Simulation summary

1. H-passivated 4H-SiC(0001), one H per surface Si, after H→Cl exchange of 6.1 atoms per nm², reaction H(surface) + HCl(g) → Cl(surface) + H2(g), cell area 0.98 nm²: rev-vdW-DF2//r2SCAN+rVV10 (remark: r2SCAN+rVV10 missed its lab check on metals; on the hexagonally stacked one of this polytype's two terraces) ΔEr averaged over coverage from 0 to this value -0.82 eV, incremental reaction energy, averaged from 3.1 per nm² up to this coverage -0.71 eV
2. fluorinated anatase TiO2(001), with 4.7 terminal F per nm², after replacing 4.7 O per nm² by 2 F each, reaction O(surface) + F2(g) → 2 F(surface) + 1/2 O2(g), 1.28 nm² cell: r2SCAN+rVV10 (remark: not checked against measurements; a rebuilt layer, which a real surface needn't reach) ΔEr averaged over coverage from 0 to this value -4.65 eV
3. initially clean Ru(10-10) after adsorption of 8.7 H atoms per nm², reaction H(g) → H(surface), cell area 0.92 nm²: rev-vdW-DF2//r2SCAN+rVV10 (remark: r2SCAN+rVV10 missed its lab check; its electronic state is in doubt; r2SCAN+rVV10's magnetism here may be an artefact) ΔEr averaged over coverage from 0 to this value -3.01 eV
4. Si(111):F with one F on every top-layer Si atom, plus 1.7 adsorbed F per nm², reaction 1/2 F2(g) → F(surface), cell area 1.15 nm²: rev-vdW-DF2//r2SCAN+rVV10 (remark: r2SCAN+rVV10 missed its lab check on metals; a rebuilt layer, which a real surface needn't reach) ΔEr averaged over coverage from 0 to this value -3.21 eV